Task: estimate the DFT-LDA result for a neutral N vacancy in InGaNAs in P3m1 (36-atom cell).
Answer: electronic density of states near the Fermi level (within about 0.4 eV) 0.163 states/eV per atom

Task: estimate the DFT (PBE) result for Al3N2As in Cm.
Answer: electronic density of states near the Fermi level (within about 0.4 eV) 0.142 states/eV per atom

Task: estimate the DFT (PBEsol) result for Ag2Cr3SeS5Te in P3.
Answer: electronic density of states near the Fermi level (within about 0.4 eV) 0.445 states/eV per atom, degree of spin polarisation around EF 70.97 % and max. atomic spin moment ms 0.695 Bohr magnetons

Task: estimate the r2SCAN meta-GGA result for Al-site Sn (Sn_Al) (next to 6 Al, 2 Ta and 4 Ti) in TiTaAl2 in P2/m (1 out of 18).
Answer: electronic density of states near the Fermi level (within about 0.4 eV) 0.790 states/eV per atom

Q: What does WC give for a neutral Ru vacancy in RuB2 in Pmmn (24-atom cell)?
A: The electronic density of states near the Fermi level (within about 0.4 eV) is 0.269 states/eV per atom.

Task: estimate the PBE+D3(BJ) result for a neutral vacant Se site (Va_Se) in beta-gold monoselenide (36-atom simulation cell).
Answer: electronic density of states near the Fermi level (within about 0.4 eV) 0.225 states/eV per atom

Task: estimate the DFT (PBE) result for O-site N (N_O) in rutile-type iridium dioxide (1 out of 16).
Answer: electronic density of states near the Fermi level (within about 0.4 eV) 0.468 states/eV per atom

Q: What does DFT (PBEsol) give for neutral interstitial Ge (Ge_i) in ordered Sn0.25Ge0.75 in R3m (28-atom simulation cell) (remark: doubtful)?
A: The electronic density of states near the Fermi level (within about 0.4 eV) is 0.259 states/eV per atom.

Q: What does DFT (PBEsol) give for ThCu2 in P6/mmm?
A: The electronic density of states near the Fermi level (within about 0.4 eV) is 0.709 states/eV per atom.

Task: estimate the r2SCAN meta-GGA result for CoCuSi2 in Pmc2_1.
Answer: electronic density of states near the Fermi level (within about 0.4 eV) 0.293 states/eV per atom

Q: What does DFT-LDA give for Ir2PdNi3Si3 in Amm2?
A: The electronic density of states near the Fermi level (within about 0.4 eV) is 0.474 states/eV per atom.

Task: estimate the AM05 result for Pt-site Au (Au_Pt) (12-fold site) in Pt5HgP in P4/mmm (1 out of 20).
Answer: electronic density of states near the Fermi level (within about 0.4 eV) 0.422 states/eV per atom

Q: What does DFT (PBE) give for neutral interstitial Ti (Ti_i) in Ba2TiNbO6 in P4/mmm (30-atom simulation cell)?
A: The electronic density of states near the Fermi level (within about 0.4 eV) is 0.322 states/eV per atom.

Task: estimate the DFT (PBEsol) result for a neutral Al vacancy (5-fold site) in SrAl4 in I4/mmm (25-atom cell).
Answer: electronic density of states near the Fermi level (within about 0.4 eV) 0.321 states/eV per atom

Task: estimate the DFT (PBEsol) result for a neutral vacant Si site (Va_Si) (site 5 of 6) in Si2CGe in P3m1 (36-atom simulation cell).
Answer: electronic density of states near the Fermi level (within about 0.4 eV) 0.185 states/eV per atom

Task: estimate the DFT (PBE) result for Co substituting for Mn in Ti2MnOs in Fm-3m (1 in 8).
Answer: electronic density of states near the Fermi level (within about 0.4 eV) 0.623 states/eV per atom, degree of spin polarisation around EF -30.37 % and max. atomic spin moment ms 0.651 Bohr magnetons

Q: What does DFT (PBEsol) give for a neutral Ge vacancy (site 1 of 2) in SnSi3C2Ge2 in P3m1 (32-atom cell) (remark: doubtful)?
A: The electronic density of states near the Fermi level (within about 0.4 eV) is 0.179 states/eV per atom.

Q: What does r2SCAN meta-GGA give for SrCaZrRuO6 in I-4?
A: The electronic density of states near the Fermi level (within about 0.4 eV) is 0.238 states/eV per atom, the degree of spin polarisation around EF is -99.43 % and the max. atomic spin moment ms is 1.126 Bohr magnetons.

Q: What does r2SCAN meta-GGA give for La2CeIr9 in R3m (remark: doubtful: the average over energy may be far from the value at the Fermi level itself, and can even change the other way)?
A: The electronic density of states near the Fermi level (within about 0.4 eV) is 1.078 states/eV per atom.

Task: estimate the DFT (PBEsol) result for AuAlO2 in R-3m (remark: doubtful: the average over energy may be far from the value at the Fermi level itself, and can even change the other way).
Answer: electronic density of states near the Fermi level (within about 0.4 eV) 0.014 states/eV per atom

Task: estimate the DFT (PBEsol) result for a neutral Ge-on-Sn antisite defect (Ge_Sn) in ordered Sn0.1Ge0.7Si0.2 in Cm (40-atom simulation cell).
Answer: electronic density of states near the Fermi level (within about 0.4 eV) 0.062 states/eV per atom

Task: estimate the BLYP result for a neutral vacant Si site (Va_Si) (site 4 of 4) in SnSi4CGe4 in Cm (30-atom simulation cell).
Answer: electronic density of states near the Fermi level (within about 0.4 eV) 0.240 states/eV per atom

Task: estimate the PW91 result for a neutral vacant Na site (Va_Na) (9-fold site) in Na6GeSe in P-6m2 (24-atom simulation cell).
Answer: electronic density of states near the Fermi level (within about 0.4 eV) 0.301 states/eV per atom

Q: What does DFT (PBE) give for Ni-site Co (Co_Ni) in nickel monoaluminide (NiAl) in P4/mmm (1-in-16 doping, with -1% equibiaxial strain parallel to (001))?
A: The electronic density of states near the Fermi level (within about 0.4 eV) is 0.464 states/eV per atom.

Task: estimate the r2SCAN meta-GGA result for PtGa4 in Ccce (remark: doubtful).
Answer: electronic density of states near the Fermi level (within about 0.4 eV) 0.370 states/eV per atom

Task: estimate the revTPSS result for monoclinic barium bismuth oxide in C2/m.
Answer: electronic density of states near the Fermi level (within about 0.4 eV) 0.049 states/eV per atom

Task: estimate the DFT (PBE) result for C15 ScAl2 in Fd-3m.
Answer: electronic density of states near the Fermi level (within about 0.4 eV) 0.541 states/eV per atom

Task: estimate the AM05 result for a neutral vacant C site (Va_C) (site 2 of 4) in NbSi3C4 in P3m1 (32-atom simulation cell).
Answer: electronic density of states near the Fermi level (within about 0.4 eV) 0.299 states/eV per atom

Q: What does r2SCAN meta-GGA give for Ti-site Pb (Pb_Ti) (site 3 of 3) in HfTi5N6 in P2/m (with 20% lead)?
A: The electronic density of states near the Fermi level (within about 0.4 eV) is 0.350 states/eV per atom.

Q: What does DFT (PBEsol) give for Ta2W2CN3 in Cmm2?
A: The electronic density of states near the Fermi level (within about 0.4 eV) is 0.238 states/eV per atom.

Q: What does r2SCAN meta-GGA give for a neutral Pb-on-Ti antisite defect (Pb_Ti) (site 2 of 2) in Ti6GaPb in P-6m2 (24-atom simulation cell)?
A: The electronic density of states near the Fermi level (within about 0.4 eV) is 1.046 states/eV per atom.

Task: estimate the r²SCAN+SOC result for a neutral vacant Zn site (Va_Zn) (next to 2 Cd, 2 Li, 6 Pt and 2 Zn) in LiPt3CdZn3 in P-4m2 (32-atom simulation cell).
Answer: electronic density of states near the Fermi level (within about 0.4 eV) 0.327 states/eV per atom